Simulation summary

ordered MgS0.5Se0.5 (space group P-4m2) was studied in GW (G0W0 from LDA), where its calculated Eg equals 4.06 eV.

Within PBE, TaNb2P3 (space group P-6m2) (remark: without LO-TO splitting) is found to have a top zone-centre optical mode of 388 1/cm.

ordered Sn0.125Si0.875 (space group Pmm2) was studied in HSE06, where its calculated Eg equals 0.84 eV.

Within optB88-vdW, ordered Al0.25Ga0.75BNP (space group P-6m2) (+3% biaxial strain in the (0001) plane, other dimensions held) is found to have an electron effective mass of 0.12 m₀.

Fe3Co2Pd (space group P4/mmm) was studied in PET-OMat-S (machine-learned potential), where its lowest zone-center optical phonon frequency (negative if imaginary) equals 91.07 1/cm.

Within GFN1-xTB (tight binding), ordered Si0.5Sn0.5 (space group Pm-3m) is found to have a ΔE (vs. P2/c phase) of 207.7 meV atom⁻¹.

Mo3Cr3Ge2 (space group R32) was studied in PBEsol, where its volume per atom equals 13.3 Å³/atom.

cubic SrVO3 (no spin) was studied in PBE (remark: doubtful), where its energy relative to the solution obtained from ferromagnetic initial spins equals 14.00 meV per V atom.